Calculated properties

[scalar-relativistic ωB97M-V] isolated neutral Be–Al diatomic system, lowest-energy state found, with respect to the isolated atoms (remark: not checked against measurements): pair potential V(r) at r = 1.2 Å = 12.43 eV, pair potential V(r) at r = 1.3 Å = 9.012 eV, pair potential V(r) at r = 1.4 Å = 6.384 eV, pair potential V(r) at r = 1.5 Å = 4.417 eV, pair potential V(r) at r = 1.6 Å = 2.997 eV, pair potential V(r) at r = 1.8 Å = 1.289 eV
[scalar-relativistic MP2] isolated neutral He–Xe diatomic system, lowest-energy state found, with respect to the isolated atoms (remark: the same calculation in r2SCAN missed its lab check on noble gases' repulsion below 80 eV): pair potential V(r) at r = 0.15 Å = 3670.1 eV, pair potential V(r) at r = 0.2 Å = 2198.1 eV, pair potential V(r) at r = 0.25 Å = 1412.6 eV, pair potential V(r) at r = 0.3 Å = 946.3 eV, pair potential V(r) at r = 0.35 Å = 660.5 eV, pair potential V(r) at r = 0.4 Å = 480.2 eV
[scalar-relativistic MP2] isolated neutral Tc–Sn diatomic system, lowest-energy state found, with respect to the isolated atoms (remark: not checked against measurements): pair potential V(r) at r = 1 Å = 238.6 eV, pair potential V(r) at r = 1.1 Å = 156.7 eV, pair potential V(r) at r = 1.2 Å = 103.4 eV, pair potential V(r) at r = 1.3 Å = 68.11 eV, pair potential V(r) at r = 1.5 Å = 29.75 eV, pair potential V(r) at r = 1.6 Å = 18.96 eV
[scalar-relativistic r2SCAN] isolated neutral Tc–Tl diatomic system, lowest-energy state found, with respect to the isolated atoms (remark: not checked against measurements): pair potential V(r) at r = 0.4 Å = 7902.1 eV, pair potential V(r) at r = 0.45 Å = 5511.0 eV, pair potential V(r) at r = 0.5 Å = 3946.8 eV, pair potential V(r) at r = 0.6 Å = 2176.8 eV, pair potential V(r) at r = 0.7 Å = 1265.4 eV, pair potential V(r) at r = 0.8 Å = 748.1 eV
[scalar-relativistic PBE0] isolated neutral Mg–Mo diatomic system, lowest-energy state found, with respect to the isolated atoms (remark: not checked against measurements): pair potential V(r) at r = 0.5 Å = 1006.7 eV, pair potential V(r) at r = 0.6 Å = 557.5 eV, pair potential V(r) at r = 0.7 Å = 334.0 eV, pair potential V(r) at r = 0.8 Å = 215.5 eV, pair potential V(r) at r = 0.9 Å = 143.7 eV, pair potential V(r) at r = 1 Å = 96.99 eV
[scalar-relativistic Hartree-Fock] an isolated pair of neutral Te and I atoms, lowest electronic state found, relative to the separate atoms (remark: not checked against measurements): pair potential V(r) at r = 0.8 Å = 807.4 eV, pair potential V(r) at r = 0.9 Å = 516.8 eV, pair potential V(r) at r = 1 Å = 333.1 eV, pair potential V(r) at r = 1.1 Å = 219.3 eV, pair potential V(r) at r = 1.2 Å = 148.2 eV, pair potential V(r) at r = 1.3 Å = 102.2 eV
[scalar-relativistic Hartree-Fock] pair of neutral Sr atoms in vacuum, lowest-energy state found, with respect to the isolated atoms (remark: not checked against measurements): pair potential V(r) at r = 3.5 Å = 0.616 eV, pair potential V(r) at r = 3.75 Å = 0.469 eV, pair potential V(r) at r = 4 Å = 0.267 eV
[scalar-relativistic r2SCAN] isolated neutral Rb–W diatomic system, lowest-energy state found, with respect to the isolated atoms (remark: not checked against measurements; lacks spin-orbit coupling, which matters here): pair potential V(r) at r = 1.8 Å = 8.930 eV, pair potential V(r) at r = 2 Å = 4.013 eV, pair potential V(r) at r = 2.2 Å = 1.718 eV, pair potential V(r) at r = 2.4 Å = 0.523 eV, pair potential V(r) at r = 2.6 Å = -0.166 eV, pair potential V(r) at r = 2.8 Å = -0.563 eV
[scalar-relativistic MP2] an isolated pair of neutral Co and Cu atoms, lowest electronic state found, relative to the separate atoms (remark: not checked against measurements): pair potential V(r) at r = 0.25 Å = 8303.5 eV, pair potential V(r) at r = 0.3 Å = 5373.1 eV, pair potential V(r) at r = 0.35 Å = 3675.4 eV, pair potential V(r) at r = 0.4 Å = 2532.1 eV, pair potential V(r) at r = 0.45 Å = 1729.5 eV, pair potential V(r) at r = 0.5 Å = 1207.8 eV
[scalar-relativistic LDA] isolated neutral Se–Kr diatomic system, lowest-energy state found, with respect to the isolated atoms (remark: not checked against measurements): pair potential V(r) at r = 1.3 Å = 45.36 eV, pair potential V(r) at r = 1.4 Å = 29.80 eV, pair potential V(r) at r = 1.5 Å = 19.38 eV, pair potential V(r) at r = 1.6 Å = 12.46 eV, pair potential V(r) at r = 1.8 Å = 4.910 eV, pair potential V(r) at r = 2 Å = 1.770 eV
[scalar-relativistic r2SCAN] isolated neutral H–S diatomic system, lowest-energy state found, with respect to the isolated atoms (remark: not checked against measurements): pair potential V(r) at r = 0.6 Å = 33.49 eV, pair potential V(r) at r = 0.7 Å = 17.46 eV, pair potential V(r) at r = 0.8 Å = 7.951 eV, pair potential V(r) at r = 0.9 Å = 2.359 eV, pair potential V(r) at r = 1 Å = -0.857 eV, pair potential V(r) at r = 1.1 Å = -2.622 eV
[scalar-relativistic r2SCAN] isolated neutral O–Cd diatomic system, lowest-energy state found, with respect to the isolated atoms (remark: not checked against measurements): pair potential V(r) at r = 1.8 Å = -0.925 eV, pair potential V(r) at r = 2 Å = -1.294 eV
[scalar-relativistic LDA] isolated neutral H–Sb diatomic system, lowest-energy state found, with respect to the isolated atoms (remark: not checked against measurements): pair potential V(r) at r = 0.25 Å = 674.2 eV, pair potential V(r) at r = 0.3 Å = 455.5 eV, pair potential V(r) at r = 0.35 Å = 315.2 eV, pair potential V(r) at r = 0.4 Å = 223.2 eV, pair potential V(r) at r = 0.45 Å = 161.9 eV, pair potential V(r) at r = 0.5 Å = 120.2 eV
[scalar-relativistic Hartree-Fock] isolated neutral Li–C diatomic system, lowest-energy state found, with respect to the isolated atoms (remark: not checked against measurements): pair potential V(r) at r = 1.2 Å = 3.411 eV, pair potential V(r) at r = 1.3 Å = 1.361 eV, pair potential V(r) at r = 1.4 Å = -0.020 eV, pair potential V(r) at r = 1.5 Å = -0.917 eV
[scalar-relativistic Hartree-Fock] isolated neutral Tc–Hf diatomic system, lowest-energy state found, with respect to the isolated atoms (remark: not checked against measurements): pair potential V(r) at r = 0.8 Å = 605.0 eV, pair potential V(r) at r = 0.9 Å = 357.3 eV, pair potential V(r) at r = 1 Å = 213.5 eV
[scalar-relativistic Hartree-Fock] isolated neutral He–F diatomic system, lowest-energy state found, with respect to the isolated atoms (remark: not checked against measurements): pair potential V(r) at r = 0.25 Å = 296.3 eV, pair potential V(r) at r = 0.3 Å = 191.8 eV, pair potential V(r) at r = 0.35 Å = 127.7 eV, pair potential V(r) at r = 0.4 Å = 87.16 eV, pair potential V(r) at r = 0.45 Å = 61.05 eV, pair potential V(r) at r = 0.5 Å = 44.00 eV